| compound | system | functional | remark | result |
|---|---|---|---|---|
| Si(100)-(2×1) surface with every surface dimer terminated by one H per atom | etch step (*Si)2(*SiH)SiH + HF(g) → (*Si)(*SiH)SiHF + *SiH (HF breaking the Si-Si back bond), cell area 1.18 nm² | RPBE//r²SCAN+rVV10 | not checked against measurements | ΔE_ads before reaction (negative if bound) 0.04 eV; ΔE from the separated reactants to the product -0.07 eV |
| hydroxylated α-cristobalite SiO2(101) with 4.9 single silanols per nm² | reaction O-H* + SiH3(NiPr2) → O-SiH3* + HNiPr2 (first ligand exchange), surface supercell of 1.63 nm² | ωB97M-V//r²SCAN+rVV10 | not checked against measurements | adsorption energy of the reactant before it reacts (negative values mean binding) -0.82 eV; ΔE_rxn from the separated reactants to the separated products -0.74 eV; E_rxn with the gaseous product still adsorbed, relative to the separated reactants -1.23 eV; energy required to desorb the gaseous product 0.50 eV |
| dimerized Si0.5Ge0.5(100)-(2×1) with all dimer atoms singly capped by chlorine | etch step (*Ge)2(*SiCl)GeCl + HCl(g) → (*Ge)(*SiCl)GeCl2 + *GeH (HCl breaking the Ge-Ge back bond), attack on the 2.45 Å bond of Ge, initial distances to Cl, Ge, Ge and Si of 2.16, 2.44, 2.45 and 2.47 Å respectively, 1.22 nm² slab cell | r²SCAN+rVV10 | not checked against measurements; one random arrangement of the alloy | ΔE_ads prior to reaction (< 0 when bound) -0.17 eV; reaction energy ΔEr (product relative to isolated reactants) 0.32 eV |
| Ge(111), with one H on each top Ge atom | reaction Ge-H* + MoO2Cl2 → Ge-MoO2Cl* + HCl (ligand exchange on a hydrogen-ended surface), surface supercell of 1.25 nm² | RPBE//r²SCAN+rVV10 | not checked against measurements | adsorption energy of the reactant before it reacts (negative values mean binding) 0.27 eV; ΔE_rxn from the separated reactants to the separated products 0.82 eV; E_rxn with the gaseous product still adsorbed, relative to the separated reactants 1.20 eV; energy required to desorb the gaseous product -0.38 eV |
| clean GaN(10-10) | reaction NH3(g) → NH2* + H* (dissociative adsorption; NH2 goes to the Ga atom and H to the N atom) at two bonded surface atoms (bare Ga and bare N), 1.32 nm² cell | ωB97M-V//r²SCAN+rVV10 | not checked against measurements | adsorption energy of the reactant before it reacts (negative values mean binding) -1.62 eV |
| H-covered 4H-SiC(0001) | reaction AlCH3(g) + H* → AlH(CH3)* (insertion in a surface bond) at a surface Si atom, 0.98 nm² cell | HSE06-D3(BJ)//r²SCAN+rVV10 | not checked against measurements | adsorption energy of the reactant before it reacts (negative values mean binding) -0.42 eV; ΔE_rxn from the separated reactants to the product -1.49 eV |
| β-Si3N4(0001) with surface group densities of 6.0 nm⁻² for OH and 6.0 nm⁻² for NH | etch step (*N)2(*NH)Si(OH) + H2O(g) → (*N)2Si(OH)2···*NH2 (H2O adding across the Si-N back bond (to *NH)), in-plane cell area of 1.50 nm² | HSE06-D3(BJ)//r²SCAN+rVV10 with a CCSD(T) cluster correction | not checked against measurements; the surface is metastable, as it has a lower form | ΔE_ads prior to reaction (< 0 when bound) -0.54 eV; reaction energy ΔEr (product relative to isolated reactants) 1.03 eV |